DFT results

With SCAN, we obtain for Sr3CaSi8 (strontium calcium silicide) (space group C222) (remark: doubtful) a density of states within about 0.4 eV of the Fermi level of 0.267 states/eV per atom.